formula; system; functional; remark; result
C in-diffusion saddle point at the (100)-oriented Ir surface; C coverage 1.7 atoms/nm², between the most stable surface site and the most stable subsurface site up to 2.15 Å deep; rev-vdW-DF2; the real surface reconstructs, unlike this one; "vibrational frequency of C in the fixed host (lower of two modes across the path) 356 cm⁻¹; vibrational frequency of C in the fixed host (higher of two modes across the path) 853 cm⁻¹"
transition state for C diffusion into Si-terminated Mo3Si(110); θ_C = 1.5 atoms/nm², between the lowest energy minima in the depth ranges 0–2.15 Å and 2.15–4.3 Å; rev-vdW-DF2; -; "vibrational frequency of C in the fixed host (lower of two modes across the path) 539 cm⁻¹; vibrational frequency of C in the fixed host (higher of two modes across the path) 879 cm⁻¹"
atomic C on the Pd(111) surface; 1.7 C atoms/nm², most stable site; rev-vdW-DF2; -; "vibrational frequency of C in the fixed host (lowest of three modes) 489 cm⁻¹; vibrational frequency of C in the fixed host (middle of three modes) 559 cm⁻¹; vibrational frequency of C in the fixed host (highest of three modes) 562 cm⁻¹"
transition state for C diffusion into Al/Co-terminated CoAl(110); C coverage 1.5 atoms/nm², between the most stable surface site and the most stable subsurface site up to 2.15 Å deep; rev-vdW-DF2; -; "vibrational frequency of C in the fixed host (lower of two modes across the path) 640 cm⁻¹; vibrational frequency of C in the fixed host (higher of two modes across the path) 798 cm⁻¹"